Relaxed structures from a DFT study of S on Si's site at the 90° Shockley partial in Si (Fd-3m)

They can include metastable forms and reference structures, such as a clean host or a free molecule. Learned potentials proposed many of the starting structures, and made any amorphous part.

The defect in the dipole's cell (SSi575, charge +2), relaxed in r2SCAN:
576
Lattice="18.8602 -18.9094 0.0129 21.0645 18.9094 -0.0214 0 0 15.3992" pbc="T T T"
Si 19.643 -16.149 0.012
Si 21.831 -15.347 0.015
Si 15.072 -12.997 0.01
Si 21.74 -12.99 0.013
Si 17.295 -12.204 0.014
Si 23.925 -12.16 0.012
Si 10.548 -9.867 0.015
Si 17.261 -9.839 0.012
Si 23.9 -9.818 0.011
Si 19.488 -9.056 0.012
Si 19.512 -6.698 0.014
Si 26.127 -6.697 0.009
Si 8.261 -5.884 0.009
Si 15.069 -5.898 0.007
Si 21.74 -5.91 0.015
Si 28.332 -5.916 0.012
Si 21.826 -3.556 0.019
Si 15.164 -3.531 0.006
Si 3.683 -2.758 0.015
Si 17.438 -2.758 0.01
Si 24.056 -2.769 0.028
Si 17.73 -0.409 0.019
Si 1.084 0.397 0.019
Si 19.965 0.4 0.007
Si 20.251 2.748 0.013
Si 34.018 2.707 0.003
Si 7.34 2.791 0.001
Si 13.742 2.895 0.018
Si 29.329 3.422 0.043
Si 22.498 3.548 0.017
Si 36.231 3.548 -0.004
Si 15.952 3.603 0.01
Si 29.357 5.826 0.019
Si 16.017 5.937 0.011
Si 22.614 5.906 0.009
Si 31.608 6.639 -0.004
Si 18.226 6.708 0.006
Si 24.859 6.679 0.014
Si 24.895 9.046 0.006
Si 11.645 9.065 -0.009
Si 18.252 9.054 0.004
Si 13.855 9.812 0.026
Si 20.459 9.847 -0.001
Si 27.13 9.827 0.014
Si 20.427 12.203 -0.007
Si 27.106 12.204 0
Si 16.029 12.935 -0.016
Si 22.636 12.992 -0.007
Si 22.541 15.351 -0.014
Si 28.395 -3.555 0.058
Si 30.615 -2.869 0.146
Si 3.35 -0.399 0.075
Si 7.63 0.428 0.07
Si 13.84 12.142 0.06
Si 13.348 0.613 0.266
Si 31.14 -0.637 0.66
Si 11.134 0.616 1.256
Si 33.348 -0.609 1.644
Si 11.719 -3.424 1.806
Si 10.577 2.868 1.76
Si 16.328 -16.146 1.932
Si 18.529 -15.345 1.938
Si 18.424 -12.989 1.936
Si 25.025 -12.959 1.923
Si 13.9 -12.255 1.934
Si 20.632 -12.199 1.936
Si 13.894 -9.862 1.928
Si 20.597 -9.844 1.934
Si 27.188 -9.818 1.909
Si 16.134 -9.064 1.939
Si 29.402 -9.085 1.921
Si 9.432 -9.043 1.941
Si 22.805 -9.046 1.937
Si 29.399 -6.761 1.929
Si 16.164 -6.688 1.943
Si 22.829 -6.697 1.939
Si 9.436 -6.637 1.929
Si 18.411 -5.911 1.941
Si 25.045 -5.917 1.935
Si 11.688 -5.824 1.869
Si 25.128 -3.567 1.945
Si 4.837 -3.536 1.944
Si 18.509 -3.548 1.947
Si 33.756 -2.898 1.917
Si 20.757 -2.755 1.945
Si 14.056 -2.701 1.911
Si 21.006 -0.403 1.94
Si 27.6 -0.447 1.905
Si 23.258 0.405 1.925
Si 37.699 0.402 1.888
Si 23.602 2.745 1.933
Si 4.076 2.761 1.93
Si 16.964 2.753 1.94
Si 32.737 3.387 1.921
Si 19.189 3.546 1.941
Si 25.9 3.477 1.931
Si 6.227 3.608 1.903
Si 12.711 3.731 1.923
Si 32.723 5.802 1.916
Si 19.297 5.9 1.933
Si 25.989 5.861 1.922
Si 12.735 6.038 1.931
Si 14.952 6.732 1.936
Si 21.52 6.697 1.934
Si 8.343 6.768 1.862
Si 28.268 9.027 1.936
Si 14.96 9.058 1.946
Si 21.558 9.056 1.928
Si 17.157 9.843 1.928
Si 23.783 9.843 1.929
Si 17.125 12.186 1.923
Si 23.76 12.209 1.922
Si 19.316 12.986 1.918
Si 25.982 13.007 1.925
Si 19.219 15.337 1.907
Si 21.403 16.141 1.908
Si 21.076 18.498 1.908
Si 31.6 -6.021 2.015
Si 27.341 -2.795 1.982
Si 7.059 -2.706 1.954
Si 14.527 -0.372 2.014
Si 4.48 0.414 1.996
Si 16.745 0.4 1.97
Si 30.387 2.646 2.025
Si 28.249 6.626 1.959
Si 31.586 -3.699 2.082
Si 6.793 -0.34 2.105
Si 29.797 0.341 2.297
Si 11.234 -0.341 3.465
Si 34.273 0.344 3.653
Si 9.467 3.684 3.695
Si 26.089 -9.074 3.842
Si 12.779 -9.031 3.845
Si 12.793 -6.631 3.825
Si 10.66 -2.649 3.754
Si 24.289 -0.409 3.849
Si 36.578 -0.419 3.766
Si 1.098 0.403 3.832
Si 26.504 0.375 3.805
Si 33.993 2.706 3.817
Si 13.683 2.785 3.831
Si 36.217 3.535 3.827
Si 9.45 6.009 3.764
Si 24.877 6.674 3.85
Si 11.64 6.778 3.85
Si 18.242 9.035 3.85
Si 24.915 9.053 3.846
Si 20.42 12.191 3.844
Si 27.149 12.251 3.845
Si 22.626 12.981 3.845
Si 22.525 15.338 3.835
Si 18.116 16.144 3.828
Si 19.649 -16.147 3.862
Si 21.835 -15.343 3.867
Si 15.068 -13.009 3.854
Si 21.735 -12.993 3.861
Si 17.292 -12.213 3.859
Si 23.927 -12.197 3.858
Si 10.55 -9.869 3.861
Si 23.89 -9.854 3.858
Si 17.264 -9.848 3.858
Si 19.489 -9.062 3.859
Si 19.519 -6.703 3.86
Si 26.092 -6.747 3.857
Si 28.306 -6.045 3.858
Si 15.055 -5.87 3.866
Si 21.743 -5.908 3.862
Si 8.324 -5.804 3.863
Si 28.335 -3.74 3.877
Si 21.842 -3.554 3.862
Si 34.826 -3.615 3.868
Si 15.125 -3.494 3.874
Si 8.312 -3.389 3.853
Si 3.659 -2.767 3.859
Si 24.067 -2.761 3.864
Si 17.418 -2.745 3.875
Si 3.332 -0.408 3.861
Si 17.713 -0.395 3.937
Si 13.43 0.427 3.906
Si 19.979 0.399 3.9
Si 20.266 2.748 3.865
Si 26.988 2.698 3.886
Si 7.294 2.893 3.855
Si 15.901 3.549 3.861
Si 22.515 3.545 3.862
Si 29.359 5.824 3.912
Si 15.995 5.899 3.86
Si 22.627 5.906 3.855
Si 31.611 6.636 3.85
Si 18.209 6.685 3.856
Si 11.637 9.099 3.855
Si 13.859 9.808 3.874
Si 20.449 9.835 3.853
Si 27.152 9.857 3.854
Si 13.849 12.13 3.903
Si 16.025 12.952 3.855
Si 30.469 -2.877 4.009
Si 29.324 3.425 3.972
Si 7.703 0.603 4.122
Si 29.907 -0.628 4.504
Si 9.906 0.608 5.124
Si 27.708 -0.618 5.546
Si 10.443 2.853 5.628
Si 11.71 -3.434 5.74
Si 33.436 -0.432 5.68
Si 37.706 0.397 5.688
Si 8.356 6.747 5.715
Si 21.109 18.508 5.733
Si 16.305 -16.154 5.776
Si 18.513 -15.355 5.786
Si 18.416 -12.997 5.787
Si 25.023 -12.945 5.796
Si 13.946 -12.203 5.779
Si 20.625 -12.209 5.788
Si 20.588 -9.853 5.787
Si 13.918 -9.828 5.768
Si 27.195 -9.83 5.762
Si 22.796 -9.062 5.782
Si 29.4 -9.067 5.795
Si 9.432 -9.046 5.787
Si 16.154 -9.047 5.781
Si 16.182 -6.68 5.78
Si 22.816 -6.716 5.786
Si 29.401 -6.747 5.803
Si 9.435 -6.645 5.785
Si 31.607 -6.012 5.833
Si 18.427 -5.906 5.785
Si 25.026 -5.947 5.781
Si 11.682 -5.831 5.763
Si 4.82 -3.553 5.776
Si 25.089 -3.612 5.787
Si 18.532 -3.548 5.786
Si 27.296 -2.897 5.774
Si 20.782 -2.752 5.79
Si 33.715 -2.796 5.769
Si 7.029 -2.71 5.769
Si 14.017 -2.695 5.821
Si 21.07 -0.404 5.808
Si 4.315 0.406 5.815
Si 23.312 0.405 5.799
Si 16.953 2.747 5.79
Si 4.079 2.771 5.78
Si 23.601 2.753 5.792
Si 19.187 3.539 5.787
Si 25.874 3.523 5.792
Si 32.867 3.514 5.774
Si 6.236 3.629 5.8
Si 12.654 3.59 5.756
Si 12.699 5.937 5.764
Si 19.296 5.897 5.782
Si 25.977 5.889 5.787
Si 32.79 5.886 5.769
Si 14.916 6.687 5.782
Si 21.524 6.688 5.781
Si 28.231 6.666 5.806
Si 14.942 9.023 5.792
Si 21.559 9.047 5.776
Si 28.261 9.051 5.785
Si 17.147 9.812 5.773
Si 23.786 9.823 5.776
Si 17.129 12.153 5.764
Si 23.757 12.191 5.768
Si 19.313 12.984 5.765
Si 25.975 12.991 5.768
Si 19.225 15.341 5.754
Si 21.411 16.145 5.759
Si 31.594 -3.691 5.872
Si 6.524 -0.375 5.879
Si 16.587 0.406 5.86
Si 30.644 2.685 5.873
Si 14.263 -0.334 5.953
Si 31.256 0.38 6.109
Si 9.811 -0.373 7.309
Si 10.408 -2.681 7.596
Si 36.739 -0.413 7.645
Si 26.797 0.337 7.589
Si 34.535 0.375 7.57
Si 9.463 3.677 7.588
Si 9.441 6 7.643
Si 19.643 -16.15 7.713
Si 21.831 -15.348 7.716
Si 15.077 -12.992 7.709
Si 21.74 -12.991 7.713
Si 17.299 -12.2 7.714
Si 23.924 -12.162 7.713
Si 10.553 -9.86 7.714
Si 17.266 -9.835 7.712
Si 23.9 -9.821 7.71
Si 19.492 -9.052 7.713
Si 12.789 -9.05 7.696
Si 26.107 -9.041 7.688
Si 12.816 -6.665 7.674
Si 19.522 -6.692 7.715
Si 26.129 -6.701 7.703
Si 8.261 -5.884 7.708
Si 15.072 -5.895 7.706
Si 21.751 -5.902 7.713
Si 28.341 -5.937 7.725
Si 28.394 -3.595 7.722
Si 34.827 -3.64 7.663
Si 8.185 -3.51 7.697
Si 15.168 -3.529 7.707
Si 21.856 -3.544 7.718
Si 3.684 -2.758 7.715
Si 17.443 -2.756 7.71
Si 24.093 -2.752 7.71
Si 17.745 -0.409 7.724
Si 24.47 -0.414 7.669
Si 1.084 0.397 7.722
Si 19.989 0.398 7.713
Si 20.261 2.747 7.715
Si 27.036 2.695 7.679
Si 34.027 2.709 7.697
Si 7.339 2.791 7.701
Si 13.74 2.897 7.717
Si 29.341 3.443 7.73
Si 22.511 3.543 7.715
Si 15.95 3.604 7.71
Si 36.235 3.553 7.695
Si 29.369 5.838 7.715
Si 16.015 5.938 7.709
Si 22.62 5.9 7.711
Si 31.616 6.65 7.692
Si 11.642 6.748 7.688
Si 18.225 6.709 7.705
Si 24.868 6.661 7.719
Si 24.899 9.034 7.71
Si 11.64 9.073 7.698
Si 18.251 9.054 7.703
Si 13.855 9.806 7.716
Si 20.458 9.848 7.698
Si 27.131 9.826 7.713
Si 13.844 12.133 7.733
Si 20.428 12.203 7.692
Si 27.105 12.203 7.7
Si 16.031 12.934 7.679
Si 22.636 12.991 7.692
Si 22.542 15.351 7.686
Si 18.119 16.133 7.676
Si 30.605 -2.87 7.827
Si 3.35 -0.399 7.776
Si 7.627 0.427 7.769
Si 13.344 0.614 7.965
Si 31.174 -0.627 8.264
Si 11.131 0.617 8.956
Si 33.354 -0.614 9.319
Si 11.719 -3.424 9.505
Si 10.576 2.868 9.46
Si 16.329 -16.145 9.633
Si 18.53 -15.343 9.639
Si 18.427 -12.986 9.636
Si 25.025 -12.957 9.624
Si 13.907 -12.248 9.633
Si 20.634 -12.196 9.636
Si 13.897 -9.857 9.628
Si 20.601 -9.84 9.634
Si 27.187 -9.816 9.61
Si 16.138 -9.06 9.639
Si 29.398 -9.079 9.639
Si 9.433 -9.041 9.641
Si 22.811 -9.041 9.637
Si 29.396 -6.752 9.649
Si 16.169 -6.684 9.642
Si 22.838 -6.691 9.637
Si 9.436 -6.636 9.629
Si 18.417 -5.907 9.64
Si 25.056 -5.909 9.629
Si 11.688 -5.823 9.568
Si 25.147 -3.558 9.636
Si 4.836 -3.536 9.645
Si 18.518 -3.544 9.645
Si 33.773 -2.901 9.604
Si 20.77 -2.752 9.637
Si 27.37 -2.783 9.648
Si 14.055 -2.701 9.609
Si 21.059 -0.403 9.635
Si 23.342 0.394 9.589
Si 37.713 0.404 9.599
Si 23.62 2.74 9.632
Si 4.077 2.761 9.631
Si 16.964 2.755 9.639
Si 32.757 3.402 9.615
Si 19.189 3.547 9.637
Si 25.92 3.459 9.636
Si 6.228 3.609 9.605
Si 12.709 3.731 9.622
Si 25.998 5.849 9.64
Si 32.73 5.814 9.613
Si 19.296 5.902 9.631
Si 12.734 6.038 9.631
Si 14.95 6.734 9.635
Si 21.52 6.698 9.631
Si 8.343 6.769 9.564
Si 28.269 9.029 9.637
Si 14.959 9.06 9.642
Si 21.558 9.057 9.627
Si 17.156 9.843 9.626
Si 23.783 9.843 9.626
Si 17.126 12.185 9.619
Si 23.76 12.208 9.621
Si 19.316 12.986 9.617
Si 25.982 13.007 9.624
Si 19.22 15.336 9.604
Si 21.403 16.142 9.609
Si 21.085 18.5 9.618
Si 31.612 -6.061 9.696
Si 31.624 -3.751 9.711
Si 7.059 -2.706 9.655
Si 14.525 -0.372 9.71
Si 27.667 -0.443 9.663
Si 4.48 0.414 9.697
Si 16.743 0.401 9.664
Si 30.411 2.685 9.711
Si 28.254 6.628 9.657
Si 6.793 -0.34 9.805
Si 29.894 0.372 9.917
Si 11.232 -0.342 11.163
Si 34.251 0.337 11.342
Si 9.467 3.684 11.395
Si 26.103 -9.052 11.544
Si 12.779 -9.03 11.545
Si 12.793 -6.631 11.524
Si 10.659 -2.649 11.453
Si 36.568 -0.421 11.467
Si 1.105 0.406 11.538
Si 33.991 2.704 11.517
Si 13.683 2.783 11.528
Si 22.514 3.545 11.55
Si 36.216 3.533 11.527
Si 9.45 6.008 11.465
Si 31.615 6.637 11.549
Si 24.874 6.682 11.548
Si 18.24 9.036 11.549
Si 24.913 9.059 11.546
Si 20.419 12.192 11.543
Si 27.149 12.252 11.545
Si 22.625 12.982 11.543
Si 22.524 15.339 11.534
Si 18.117 16.143 11.526
Si 19.652 -16.144 11.563
Si 21.838 -15.338 11.567
Si 15.067 -13.01 11.554
Si 21.74 -12.986 11.561
Si 17.292 -12.213 11.559
Si 23.933 -12.185 11.558
Si 10.55 -9.867 11.561
Si 17.264 -9.848 11.558
Si 23.9 -9.838 11.558
Si 19.491 -9.061 11.559
Si 19.521 -6.702 11.56
Si 26.109 -6.715 11.557
Si 28.321 -5.975 11.584
Si 15.054 -5.87 11.564
Si 21.747 -5.907 11.559
Si 8.324 -5.804 11.563
Si 21.84 -3.554 11.56
Si 28.357 -3.631 11.579
Si 34.83 -3.62 11.561
Si 15.124 -3.493 11.571
Si 8.311 -3.389 11.552
Si 3.658 -2.767 11.56
Si 24.07 -2.766 11.551
Si 17.417 -2.744 11.569
Si 3.336 -0.407 11.566
Si 17.713 -0.395 11.624
Si 24.299 -0.418 11.567
Si 13.428 0.426 11.602
Si 19.982 0.399 11.576
Si 26.527 0.361 11.557
Si 20.265 2.749 11.559
Si 27.01 2.695 11.625
Si 7.295 2.893 11.556
Si 15.9 3.552 11.559
Si 29.361 5.831 11.612
Si 15.993 5.903 11.559
Si 22.626 5.907 11.551
Si 18.207 6.687 11.554
Si 11.642 6.774 11.552
Si 11.64 9.095 11.56
Si 13.862 9.805 11.576
Si 20.448 9.836 11.551
Si 27.152 9.859 11.553
Si 13.854 12.125 11.603
Si 16.029 12.948 11.554
Si 30.584 -2.946 11.675
Si 29.339 3.431 11.67
Si 7.704 0.603 11.822
Si 30.444 -0.664 11.949
Si 9.907 0.608 12.824
Si 10.445 2.852 13.328
Si 11.709 -3.435 13.439
S 27.517 -0.573 13.433
Si 33.381 -0.456 13.358
Si 37.698 0.397 13.385
Si 8.357 6.748 13.414
Si 21.105 18.508 13.432
Si 16.304 -16.154 13.476
Si 18.513 -15.354 13.486
Si 18.417 -12.995 13.487
Si 25.024 -12.943 13.496
Si 13.942 -12.208 13.479
Si 20.628 -12.204 13.487
Si 13.915 -9.832 13.468
Si 20.593 -9.847 13.487
Si 27.196 -9.828 13.462
Si 22.804 -9.051 13.482
Si 29.399 -9.065 13.494
Si 9.431 -9.047 13.488
Si 16.151 -9.05 13.481
Si 16.178 -6.683 13.478
Si 22.822 -6.701 13.487
Si 29.403 -6.74 13.508
Si 9.435 -6.646 13.484
Si 31.615 -6.033 13.544
Si 18.423 -5.909 13.483
Si 25.042 -5.93 13.485
Si 11.682 -5.832 13.463
Si 4.821 -3.553 13.476
Si 18.524 -3.551 13.482
Si 25.074 -3.582 13.493
Si 27.291 -2.851 13.508
Si 20.772 -2.754 13.485
Si 33.724 -2.81 13.471
Si 7.029 -2.709 13.469
Si 14.016 -2.695 13.519
Si 21.035 -0.404 13.495
Si 4.32 0.408 13.517
Si 16.584 0.406 13.55
Si 23.264 0.415 13.483
Si 16.951 2.747 13.487
Si 4.081 2.773 13.479
Si 23.583 2.76 13.488
Si 19.184 3.54 13.481
Si 25.854 3.54 13.491
Si 32.865 3.507 13.477
Si 6.237 3.631 13.499
Si 12.657 3.585 13.455
Si 12.703 5.93 13.463
Si 19.294 5.898 13.479
Si 25.971 5.904 13.485
Si 32.784 5.881 13.47
Si 14.917 6.69 13.485
Si 21.521 6.689 13.477
Si 28.229 6.665 13.508
Si 14.942 9.028 13.498
Si 21.557 9.049 13.474
Si 28.26 9.052 13.486
Si 17.148 9.812 13.475
Si 23.783 9.831 13.473
Si 17.129 12.154 13.467
Si 23.755 12.196 13.466
Si 19.312 12.984 13.466
Si 25.975 12.992 13.468
Si 19.222 15.341 13.455
Si 21.408 16.145 13.459
Si 31.612 -3.718 13.606
Si 6.528 -0.375 13.581
Si 14.261 -0.334 13.649
Si 30.631 2.692 13.575
Si 31.166 0.38 13.881
Si 9.814 -0.373 15.009
Si 10.409 -2.681 15.296
Si 36.709 -0.416 15.33
Si 34.489 0.37 15.266
Si 9.465 3.676 15.287
Si 9.442 5.999 15.341
Si 12.785 -9.055 15.396
Si 26.108 -9.038 15.387
Si 12.813 -6.668 15.374
Si 34.822 -3.638 15.38
Si 8.187 -3.51 15.396
Si 24.311 -0.424 15.389
Si 26.564 0.348 15.365
Si 27.008 2.693 15.36
Si 11.645 6.742 15.382
Si 18.115 16.133 15.378
